{"formula": "Tl2AgCuCl6", "sg": "I4/mmm", "xc": "r2SCAN+U+rVV10", "magnetic moment [μB per atom]": 0.00}
{"formula": "Nb3Fe4B7", "sg": "Cmcm", "xc": "r2SCAN", "magnetic moment [μB per atom]": 0.41}
{"formula": "monoclinic SrVF5", "sg": "P21/c, no. 14", "xc": "r2SCAN+U", "magnetic moment [μB per atom]": 0.00}
{"formula": "rhombohedral La2MnPt6B", "sg": "R-3m, no. 166", "xc": "r2SCAN", "magnetic moment [μB per atom]": 0.00}
{"formula": "Ca5LaIn3", "sg": "P63/mcm", "xc": "r2SCAN", "magnetic moment [μB per atom]": 0.14}
{"formula": "monoclinic SrAgRu2O8", "sg": "C2/m, no. 12", "xc": "r2SCAN", "magnetic moment [μB per atom]": 0.25}
{"formula": "tetragonal Ti3Fe5", "sg": "P4/mmm, no. 123", "xc": "r2SCAN", "magnetic moment [μB per atom]": 0.94}
{"formula": "monoclinic Zr4MnNiP2", "sg": "Pm, no. 6", "xc": "r2SCAN", "magnetic moment [μB per atom]": 0.00}
{"formula": "tetragonal UAu2Al2", "sg": "P4/nmm, no. 129", "xc": "r2SCAN", "magnetic moment [μB per atom]": 0.00}
{"formula": "orthorhombic AlTa4Te6Se2", "sg": "Imm2, no. 44", "xc": "r2SCAN+rVV10", "magnetic moment [μB per atom]": 0.08}
{"formula": "tetragonal CoGaAlO4", "sg": "P41, no. 76", "xc": "r2SCAN+U", "magnetic moment [μB per atom]": 0.00}
{"formula": "monoclinic C16H14MnN8", "sg": "P21/c, no. 14", "xc": "r2SCAN+rVV10", "magnetic moment [μB per atom]": 0.00}
{"formula": "rhombohedral Li4Ce3YSe8", "sg": "R-3m, no. 166", "xc": "r2SCAN", "magnetic moment [μB per atom]": 0.19}
{"formula": "orthorhombic CeIrSi2", "sg": "Cmcm, no. 63", "xc": "r2SCAN", "magnetic moment [μB per atom]": 0.00}
{"formula": "VOF", "sg": "Pmn21", "xc": "r2SCAN+U", "magnetic moment [μB per atom]": 0.67}
{"formula": "Ni2Pd5Au2", "sg": "P-1", "xc": "r2SCAN", "magnetic moment [μB per atom]": 0.34}